DFT results

monoclinic HfO<sub>2</sub> (P2<sub>1</sub>/c), defect pair of a N atom occupying an O lattice site and a Nb atom occupying a Hf lattice site, charge -1, spin 1/2, on the O site with 4 Hf at a mean 2.20 Å, about C1 symmetry, nucleus: Hf with 7 O at 2.05 to 2.25 Å, 3.44 Å from the atom with the most spin | PBEsol on HSE06 geometries (remark: hardly checked against measurements for such a metal; the isotropic part lacks core polarization) | Hf-177 isotropic HFCC: 19.1 MHz | axial part (A∥ − A<sub>iso</sub>)/2 of the ¹⁷⁷Hf hyperfine tensor: -0.34 MHz